C8H6N2O2Te4 (P-1), +3% biaxial strain in the (010) plane, other dimensions held
functional: HSEsol
calculated smallest direct gap: 0.483 eV

Hg3Mg3Se4Te2 (P3m1)
functional: AM05
volume: 29.6 Å³ per atom